Calculated properties

compound & symmetry & theory & remark & heat of formation [eV atom⁻¹] \\
\hline
C$_3$N$_6$Y$_2$ & C2/m & HSE06 & doubtful: it includes the strain energy of another functional's geometry & -0.89 \\
Rh3Ni7 & C2/m & PBEsol & - & 0.05 \\
Au$_4$Ca$_5$Mg & P4/mmm & SevenNet-0 (machine-learned potential) & - & -0.68 \\
CdMnS$_2$ & P-4m2 & rev-vdW-DF2 & not the ground state & -0.42 \\
CaLu$_2$O$_4$ & Fd-3m & HSE06 & doubtful: it includes the strain energy of another functional's geometry & -3.51 \\
Pt3SSe5 & P31m & LDA & doubtful: it relaxed to a cell whose proportions differ from the given one's by over 8% & -0.44 \\
Ir$_{12}$NiPt & P-1 & PET-OMat-S (machine-learned potential) & - & 0.01 \\
C$_6$Ge$_2$Si$_5$Sn$_3$ & P3m1 & vdW-DF-cx & doubtful: it includes the strain energy of another functional's geometry & 0.38 \\
BeCd$_6$Se$_5$Te$_2$ & R3m & PET-MAD-S 1.6 (machine-learned potential) & - & -0.69 \\
BiCa$_2$O$_6$Ti & R3 & r2SCAN & - & -2.67 \\
La$_3$RuSi & Pm-3m & SOGGA & - & -0.11 \\
Cd$_4$MnRh$_2$ & P4/mmm & optB88-vdW & doubtful: it includes the strain energy of another functional's geometry & 0.01 \\
Hf$_3$Rh$_6$TiY$_2$ & I4mm & PET-OMat-S (machine-learned potential) & - & -0.85 \\
CrMnCo4Al2 & P4/mmm & HSE06 & doubtful: the cell isn't fully relaxed & -0.15 \\
Ge$_4$Hf$_2$Ni$_4$W & Immm & MACE-MPA-0 (machine-learned potential) & - & -0.41 \\
PbSe$_5$Sn$_4$ & R-3m & PBEsol & - & -0.47 \\